r2SCAN gives Fe$_2$VF$_6$ (P4$_2$/mnm) a calculated energy band gap of 0.99 eV.
HSE06 gives MgAs$_4$ (P4$_1$2$_1$2) a calculated energy band gap of 1.47 eV.
r2SCAN predicts that LaCu$_2$ (P6/mmm) has a calculated energy band gap of 0.00 eV.
r2SCAN predicts that SrCd(CO3)2 (R-3) has a calculated energy band gap of 4.20 eV.
r2SCAN predicts that Co$_6$AlB$_6$ (Cmmm) has a calculated energy band gap of 0.00 eV.
PBE predicts that PdSbTe (P213) has a calculated energy band gap of 0.00 eV. As measured, PdSbTe (cobaltite type) has a band gap of 0 eV (a metal, no gap).
r²SCAN+U+rVV10 gives FeSO4 (Pnma) a calculated energy band gap of 3.50 eV.
r2SCAN gives CsVI$_3$ (P6$_3$/mmc) a calculated energy band gap of 2.18 eV.